Simulation summary

Task: estimate the transition-state theory on rev-vdW-DF2//r2SCAN+rVV10 result for the etch step (*O)2Si(OH)2 + H2O(g) → (*O)Si(OH)3 + *OH (H2O breaking the Si-O back bond, with a neighbouring group of the surface as the proton's relay) on (0001)-oriented α-quartz (SiO₂) with 9.7 × 10¹⁴ geminal surface hydroxyls per cm² (in-plane cell area of 1.44 nm²) (remark: r2SCAN+rVV10 missed its lab check on barriers; a higher saddle may lie on the way).
Answer: log10 of the elementary-step rate per free surface site in s⁻¹ from the gas at p = 1 Torr and T = 25 °C -21.5, log10 of the elementary-step rate per free surface site in s⁻¹ from the gas at p = 1 Torr and T = 250 °C -11.8, log10 of the elementary-step rate per free surface site in s⁻¹ from the gas at p = 1 Torr and T = 600 °C -6.5, log₁₀ of the surface reaction rate constant k (s⁻¹) from the adsorbed state at 25 °C -19.1, log₁₀ of the surface reaction rate constant k (s⁻¹) from the adsorbed state at 250 °C -6.0 and log₁₀ of the surface reaction rate constant k (s⁻¹) from the adsorbed state at 600 °C 0.9

Q: What does transition-state theory on RPBE//r2SCAN+rVV10 give for the etch step (*O)(*Si)(*SiCl)SiCl + HCl(g) → (*O)(*SiCl)SiCl2 + *SiH (HCl breaking the Si-Si back bond; O inserted in one of its back bonds) on Si(100)-(2×1), with one Cl on each dimer atom (1.18 nm² cell) (remark: r2SCAN+rVV10 missed its lab check on barriers; a lower path may exist)?
A: The log10 of the elementary-step rate per free surface site in s⁻¹ from the gas at p = 1 Torr and T = 25 °C is -36.7, the log10 of the elementary-step rate per free surface site in s⁻¹ from the gas at p = 1 Torr and T = 250 °C is -19.5 and the log10 of the elementary-step rate per free surface site in s⁻¹ from the gas at p = 1 Torr and T = 600 °C is -10.3.

Task: estimate the transition-state theory on HSE06-D3(BJ)//r2SCAN+rVV10 result for the reaction PH3(g) → PH2* + H* (dissociative adsorption) at the two atoms of one dimer (bare Si and bare Si) on clean Si0.5Ge0.5(001)-2×1 (2.46 nm² cell) (remark: r2SCAN+rVV10 missed its lab check on barriers; one random arrangement of the alloy).
Answer: common logarithm of the barrier-crossing frequency per free site, in s⁻¹, from the gas at 1 Torr and 800 °C 4.7, common logarithm of the barrier-crossing frequency per free site, in s⁻¹, from the gas at 1 Torr and 1000 °C 4.5, log10 k (s⁻¹) for barrier crossing from the adsorbed state, 400 °C 6.1, log10 k (s⁻¹) for barrier crossing from the adsorbed state, 600 °C 7.6, log10 k (s⁻¹) for barrier crossing from the adsorbed state, 800 °C 8.5 and log10 k (s⁻¹) for barrier crossing from the adsorbed state, 1000 °C 9.1

Q: What does transition-state theory on HSE06-D3(BJ)//r2SCAN+rVV10 give for the reaction Si3H8(g) + H* → Si2H5* + SiH4(g) (exchange with a surface group; the molecule's Si atom gives one of its own H atoms to the leaving group, and takes the surface's) at a surface Ge atom on Ge(110):H (surface supercell of 1.36 nm²) (remark: not checked against measurements)?
A: The common logarithm of the barrier-crossing frequency per free site, in s⁻¹, from the gas at 1 Torr and 300 °C is -9.6, the common logarithm of the barrier-crossing frequency per free site, in s⁻¹, from the gas at 1 Torr and 400 °C is -8.0, the common logarithm of the barrier-crossing frequency per free site, in s⁻¹, from the gas at 1 Torr and 500 °C is -6.7, the log10 k (s⁻¹) for barrier crossing from the adsorbed state, 300 °C is -2.4, the log10 k (s⁻¹) for barrier crossing from the adsorbed state, 400 °C is -0.3 and the log10 k (s⁻¹) for barrier crossing from the adsorbed state, 500 °C is 1.3.